cubic perovskite potassium niobate was studied in DFT (r2SCAN), where its G_H equals 125.5 GPa, its isotropic Young's modulus in the Voigt–Reuss–Hill (VRH) scheme equals 310.0 GPa, its C11 equals 423.8 GPa, its C12 equals 80.98 GPa, its C44 equals 101.6 GPa and its Poisson's ratio ν_H in the Hill approximation equals 0.235. When it is measured, the C11 is 255 GPa (cubic, high-temperature cubic phase), the C12 is 80 GPa (cubic perovskite) and the C44 is 90 GPa (cubic, high-temperature cubic phase).
Within MS-B86bl, a substitutional Zr impurity at the Hf site in ScHfCoZn (P4mm, tetragonal) (x_Zr = 25%) (remark: doubtful) is found to have a cell spin magnetic moment of 2.481 μ_B and a maximum site-projected spin moment of 1.219 μ_B.
Ca substituting for Mg (next to 3 Ag, 4 Au, 6 Mg and 1 Rh) in Mg4RhAu2Ag (R-3m) (1 in 16) was studied in DFT (r2SCAN), where its lattice parameter a equals 4.577 Å, its unit-cell edge length c equals 22.67 Å, its ⟨d⟩ from the doped site to its 14 NNs equals 3.093 Å and its lattice volume change on a per-atom basis equals 2.350 %.
Within MACE-MPA-0+D3(BJ) (machine-learned potential), a substitutional Cu impurity at the Mg site (4-fold site) in magnesium orthosilicate (Cmc2_1, orthorhombic) (on 1 of 20 sublattice sites) is found to have a substitution energy E_sub of 4.77 eV.
A substitutional Zn impurity at the Mg site in MgHfIr2 (P4/mmm, tetragonal) (on 1 of 8 sublattice sites) was studied in SevenNet-0+D3(BJ) (machine-learned potential), where its substitution energy E_sub equals 0.36 eV.
Within DFT (r2SCAN), a neutral Zn vacancy in Mg5Zn (R32) (48-atom cell) (remark: doubtful) is found to have a near-Fermi-level density of states (DOS, window half-width ≈ 0.4 eV) of 0.314 states/eV per atom.
CoO8Cl2 (R-3) was studied in rVV10, where its mean atomic volume equals 13.0 Å3/atom.
Within r2SCAN+SOC, a neutral Rh vacancy defect (4-fold site) in La2Rh3GaSi4 (P-4m2, tetragonal) (30-atom cell, μ_i = μ_i(pure element)) (remark: doubtful: it includes the strain energy of another functional's geometry) is found to have a defect formation energy of 1.47 eV.